Computed values

Task: estimate the optB86b-vdW result for thulium telluride (TmTe3) (Cmcm, orthorhombic) (remark: 4f moments left out).
Answer: net moment 0.00 μB per atom